Calculated properties

Q: What does GFN1-xTB (tight binding) give for As1 In4 P3 (space group I-42m)?
A: The lowest optical phonon at the zone centre (negative if imaginary) is 44.12 cm⁻¹.

Q: What does r²SCAN give for O6 Sr2 Ti1 Zr1 (space group Pmm2)?
A: The density is 5.124 g/cm³, the mean distance to the nearest neighbour is 2.095 Å, the lattice constant a is 4.042 Å, the lattice constant b is 7.999 Å, the lattice constant c is 4.112 Å and the mean distance from the Zr site to its 6 nearest neighbours is 2.061 Å.